Compound, Symmetry, Case, Theory, E_surf [J/m²]
HoAu3, Pmmn, (011) slab, r2SCAN, 1.0
HfCoGe, Pnma, (210) slab, r2SCAN, 2.0
Li2Sr2Nb3O10, I4/mmm, (101) slab, r²SCAN+rVV10, 1.2
LiCu7Ga8O16, P1, (100) slab, r2SCAN, 1.0
YFeB2, Pnma, (201) surface, r2SCAN, 1.9
FeNiCuGe2, Pmma, (011) slab, r2SCAN, 1.5
gamma-trititanium pentoxide, -, (112) slab, r²SCAN+rVV10, 1.5
Ba2V2O5, P4/mmm, (110) surface, r2SCAN, 0.7
Ca2InPN4, Pmn21, (110) slab, LDA, 0.9
Y2GaSe, P63/mmc, (20-21) slab, r²SCAN+rVV10, 0.8
Ni8ZnSi2, C2/m, "(010) slab, non-spin-polarized", r2SCAN, 2.2
Si2BSb, I-42d, (116) slab, r2SCAN, 1.2
Hf5Si3, P63/mcm, (0001) slab, r2SCAN, 2.0
La2Rh3Ge, R-3m, (10-11) slab, r2SCAN, 1.2
K2HgO2, I4/mmm, (110) slab, r2SCAN, 0.2
gamma-indium sulfide, -, (0001) slab, r²SCAN+rVV10, 0.1
MnAs2O6, P-31m, (10-11) slab, r2SCAN, 0.9
Ta3Fe3AlSi5, Immm, (101) surface, r2SCAN, 2.4
ZrMn6Ge6, P6/mmm, (10-10) slab, RPBE, 1.4
chalcopyrite magnesium germanium arsenide, -, (001) slab, PBEsol, 0.7
LaCrTeO6, P-31c, (10-10) slab, r²SCAN+U, 1.3
La8Ir24Ga15Bi, Cmm2, (001) slab, r2SCAN, 1.6
TmNb2Al4, I4/mmm, (301) surface, r²SCAN+rVV10, 2.1
Hf4TiN5, R-3m, (10-17) surface, r2SCAN, 1.8
MnPd7As2, I4/mmm, (114) surface, r2SCAN, 1.3
ZrSnF6, P2/c, (011) slab, r²SCAN+rVV10, 0.5
BaPbSi2O6, Cmcm, (010) slab, r2SCAN, 0.7
Ga3AsTeSe2, Cm, (001) slab, r²SCAN+rVV10, 0.6
ZrTiAl, P63/mmc, (10-12) surface, r2SCAN, 1.9
HfZr3Mo8O32, C2, (100) slab, r2SCAN, 0.6
LaNi4Bi12, Im-3, "(100) surface, no spin", r²SCAN+rVV10, 0.6
Cd2Sn2As3P, C2, (210) surface, r²SCAN+rVV10, 0.8